1. amorphous InGaZnO4 cooled from the melt at 3 K/ps, O atom (bonded to 1 In, 1 Ga and 1 Zn; 2.76 Å from the defect) at an O vacancy holding two H (charge 0; as two H on metals; the missing O was bonded to 1 In, 1 Ga and 2 Zn; nearest metals Ga at 1.9 Å, Zn at 2.2 Å, In at 2.4 Å, Zn at 2.5 Å and Ga at 3.5 Å): DFT (r2SCAN) (remark: such values missed their lab check; a learned potential made the glass) quadrupole coupling C_Q of ¹⁷O 5.33 MHz, field-gradient asymmetry η 0.85
2. a-Ga-Zn-O (cation ratio Ga:Zn = 1:2), O atom (neighbours Ga at 1.95 Å (which has 4 O), Zn at 1.99 Å (4 O), Zn at 2.14 Å (4 O), Zn at 2.15 Å (3 O); 2.77 Å from the defect) at an O vacancy holding one H (charge -1; as H on metal; the missing O was bonded to 2 Ga and 2 Zn; nearest metals Ga at 1.8 Å, Zn at 2.6 Å, Zn at 2.8 Å, Zn at 3.3 Å and Zn at 3.4 Å): DFT (r2SCAN) (remark: such values missed their lab check; a learned potential made the glass; metals trap two of the electrons, and in HSE06 such forms are almost never as stable as charge +1; includes a lasting rearrangement of the glass) quadrupole coupling C_Q of ¹⁷O -2.92 MHz, field-gradient asymmetry η 0.79
3. amorphous In-Ga-Zn-O (In:Ga:Zn = 5:1:3), O atom (bonded to 1 In, 1 Ga and 1 Zn; to 1 In, 1 Ga and 2 Zn without the defect; 2.99 Å from the defect) at interstitial H (charge -1; as a hydroxyl; nearest metals Zn at 2.4 Å, Zn at 2.5 Å, In at 2.5 Å, In at 2.9 Å and In at 3.3 Å): HSE06 on r2SCAN geometries (remark: such values missed their lab check; a learned potential made the glass; it may ionize in a larger cell; metals trap two of the electrons, and in HSE06 such forms are almost never as stable as charge +1; includes a lasting rearrangement of the glass) quadrupole coupling C_Q of ¹⁷O 6.16 MHz
4. amorphous In-Ga-Zn-O (In:Ga:Zn = 2:2:1), O atom (bonded to 1 In, 1 Ga and 2 Zn at 1.94 to 2.29 Å), quenched structure 4, no defects: LAK on r2SCAN geometries (remark: such values missed their lab check; a learned potential made the glass) quadrupole coupling C_Q of ¹⁷O 2.72 MHz